Calculated properties

| Compound | Symmetry | System | Functional | Remark | Result |
|---|---|---|---|---|---|
| Sr2TiRuO6 | I4/m | - | PBEsol | doubtful: the cells may be in different spin or electronic states, so their differences needn't come from the stated change | average DOS within approximately ±0.2 eV of the Fermi level 0.547 states/eV per atom |
| NiCuAl | No. 107 | -1% biaxial strain in the (100) plane | RPBE | - | average DOS within approximately ±0.2 eV of the Fermi level 0.449 states/eV per atom; Fermi-surface average of vF 6.555 10⁵ m/s |
| TiSnS₂Se₂ | No. 10 | -3% biaxial strain in the (100) plane | optB88-vdW | - | average DOS within approximately ±0.2 eV of the Fermi level 0.214 states/eV per atom; E_strained − E_unstrained 15.47 meV/atom; mean in-plane stress (negative in compression) -3.575 GPa |
| ordered Cd₀.₇₅Zn₀.₂₅Se | No. 166 | - | PBEsol | - | average DOS within approximately ±0.2 eV of the Fermi level 0.316 states/eV per atom |
| PrCuO₂ | No. 166 | +2% uniaxial strain along [1-100], other dimensions held | PBE | doubtful: the cells may be in different spin or electronic states, so their differences needn't come from the stated change | average DOS within approximately ±0.2 eV of the Fermi level 1.113 states/eV per atom; Fermi-surface average of vF 0.585 10⁵ m/s; E_strained − E_unstrained 1.457 meV/atom |
| LiMgP | No. 129 | - | PBE | doubtful | average DOS within approximately ±0.2 eV of the Fermi level 0.044 states/eV per atom |
| TaTiC₂ | No. 123 | at 5 GPa | PBEsol | - | average DOS within approximately ±0.2 eV of the Fermi level 0.289 states/eV per atom; Fermi-surface average of vF 7.069 10⁵ m/s |
| Zr2InC MAX phase | P63/mmc | -1% uniaxial strain along [0001] | WC | - | average DOS within approximately ±0.2 eV of the Fermi level 0.297 states/eV per atom |
| TiNb2TaSi4 | Pmm2 | +1% uniaxial strain along [100] | PBEsol | - | average DOS within approximately ±0.2 eV of the Fermi level 0.465 states/eV per atom; E_strained − E_unstrained 0.253 meV/atom; uniaxial stress σ (positive in tension) 0.458 GPa |
| RhCuAl₄ | No. 65 | - | PBEsol | - | average DOS within approximately ±0.2 eV of the Fermi level 0.401 states/eV per atom |
| Pb2CGe | Cm | - | PBEsol | - | average DOS within approximately ±0.2 eV of the Fermi level 0.166 states/eV per atom |
| Sc₂Y₂AlN₅ | No. 160 | on the lattice of Sc2In2AlN5 | rev-vdW-DF2 | - | average DOS within approximately ±0.2 eV of the Fermi level 0.016 states/eV per atom |